Calculated properties

Compound  System  Functional  Remark  Result
reaction Si3H8* → SiH3SiHSiH3* + H* on Si-terminated CoSi2(111) precovered with 2.7 Me-amd per nm²  1.49 nm² cell, Me-amd: N,N'-dimethylacetamidinate  r²SCAN+rVV10//rev-vdW-DF2  not checked against measurements; the layer rearranges into a lower form than its reference; the layer has a lower arrangement that the search missed  ΔE_rxn (species adsorbed separately) -0.81 eV
the reaction CHC(O)CHC(CH)O* → CHC(O)CC(CH)O* + H* on Ir(100)  -  r²SCAN+rVV10//rev-vdW-DF2  not checked against measurements  ΔE_rxn (species adsorbed separately) -0.35 eV
CH3NCH2CH(CH3)O* → CH3CHCH2NCH3* + O* on θ-CuAl2(101) (Al/Cu-terminated)  -  optB88-vdW//rev-vdW-DF2  not checked against measurements; the surface itself rearranges  ΔE_rxn (species adsorbed separately) -0.81 eV
B- and P-doped silica glass with B:P:Si = 3:2:14 (simulated as Si28B6P4O75)  reaction P=O + HCl → P(Cl)-OH of one molecule with one P=O bond, bond length 1.45 Å, P=O site chosen for a low transition state and low product, attacked atom P (4 O), double-bond atom O (1 P)  r²SCAN+rVV10  this method missed its lab check on reaction energies; the glass is a bond-switching model  ΔrE relative to the infinitely separated molecule and glass, negative if exoergic 0.26 eV
PSG with a cation fraction P/(P + Si) of 1/9 (model Si32P4O74)  reaction P-O + H2S → P-SH + H-O of one molecule with one P-O bond, at a representative 1.56 Å P–O bond, attacked P coordinated by 4 O, leaving O by 1 P and 1 Si, P–O–Si angle 153°  r²SCAN on r²SCAN+rVV10 geometries  the same calculation in r2SCAN+rVV10 missed its lab check on reaction energies; the glass is a bond-switching model  ΔrE relative to the infinitely separated molecule and glass, negative if exoergic 1.11 eV
surface-mediated loss of the CH3C(O)CHC(CH2)O ligand, Ru(CH3C(O)CHC(CH2)O)* → Ru* + CH3C(O)CHC(CH2)O*, on Al/Ru-terminated RuAl(110)  -  r²SCAN+rVV10//rev-vdW-DF2  this method puts whole depositions too far uphill; the slab's lower magnetic state isn't used  ΔE_rxn (species adsorbed separately) 0.34 eV
hydrogen-terminated silicon (110) with one Si-H bond per top-layer atom  etch step Cl2(g) → Cl (held as an anion, near the surface but with no covalent bond to it) + Cl (on the site's neighbour Si), with the surface's Si-Si parted, and Si-H formed (the first reaction of Cl2 near the Si-Si chain bond of (*Si)(*SiH)2SiH), in-plane cell area of 1.25 nm²  HSE06-D3(BJ)//r²SCAN+rVV10  not checked against measurements; the path was followed in a higher electronic state  relative energy of the product (separated reactants = 0) 0.44 eV
the reaction SiF2N(CH3)2* → SiFN(CH3)2* + F* on Ni/Si-terminated NiSi(010) (axes b < a < c)  -  rev-vdW-DF2  not checked against measurements  ΔE_rxn (species adsorbed separately) -0.45 eV